Calculated properties

LC-ωPBE run on beta-GaS (space group P63/mmc) finished: theoretical minimum direct energy gap = 7.720 eV; vs observed: smallest direct gap 2.8 eV (298 K, approximate one-photon absorption edge)
MN15 run on NiCoVSi₃ (space group R3m, #160) finished: theoretical minimum direct energy gap = 2.785 eV, median of the optical transition energies = 4.725 eV
r2SCAN meta-GGA run on Zn₂CdTe₃ (space group P3m1, #156) finished: theoretical minimum direct energy gap = 1.289 eV
DFT-LDA run on Au₂Li₂SeS (space group C2/m, #12) finished: theoretical minimum direct energy gap = 1.940 eV
LDA (VWN) run on ZrPbS₃ (space group Pm3̄m, #221) finished: theoretical minimum direct energy gap = 0.790 eV
HSE06 hybrid DFT run on AlSc₆LaN₈ (space group C2/m, #12) finished: theoretical minimum direct energy gap = 0.441 eV
r2SCAN meta-GGA run on SnCdK₂I₆ (space group R3, #146), (0001) in-plane biaxial strain of +2% finished: theoretical minimum direct energy gap = 1.938 eV
WC run on Ga₄CdSb₄S (space group R3m, #160), +2.4% uniaxial deformation along [112̄0] (remark: doubtful: the gap is so narrow that the bands may be crossed or inverted) finished: theoretical minimum direct energy gap = 0.086 eV